Compound; System; Theory; Remark; Initial-state contribution to the O 1s binding energy shift from the average over O atoms in the defect-free film [eV]; O 1s binding energy shift without final-state effects, relative to the same atom in the absence of the defect [eV]
amorphous In-Ga-Zn oxide (In:Ga:Zn = 1:4:1); "O atom (bonded to 2 In and 1 Ga; 2.97 Å from the defect) at interstitial H (charge -1; as H on metal; nearest metals Zn at 1.7 Å, Zn at 1.7 Å, Ga at 2.6 Å, Ga at 3.1 Å and In at 3.3 Å)"; r2SCAN meta-GGA; "not checked against measurements; a learned potential made the glass; usually not the lowest form at this charge; without the cell's charged background, about 0.2 eV higher per unit of positive charge; with the core hole its sign may differ"; -0.05; 0.00
a-In2O3; "O atom (bonded to 4 In; 3.04 Å from the defect) at an O vacancy (charge +2; the missing O was bonded to 3 In; nearest metals In at 2.3 Å, In at 2.3 Å, In at 2.6 Å, In at 3.0 Å and In at 3.5 Å)"; r2SCAN meta-GGA; "not checked against measurements; a learned potential made the glass; includes a lasting rearrangement of the glass; without the cell's charged background, about 0.2 eV higher per unit of positive charge; with the core hole its sign may differ"; -0.19; -0.03